Calculated properties

compound	symmetry	case	functional	result
RaTe	Fm-3m	(110) surface, 12.6 Å film	r²SCAN	surface formation energy 0.54 J m⁻²
hexagonal Mg3BN3	-	magnesium-site zinc (4-fold site), doped with 4.17% zinc	HSE	length of lattice vector a 3.531 Å; unit-cell edge length c 16.00 Å; average distance from the dopant site to its 4 nearest neighbors 2.093 Å; volumetric strain based on volume per atom -0.246 %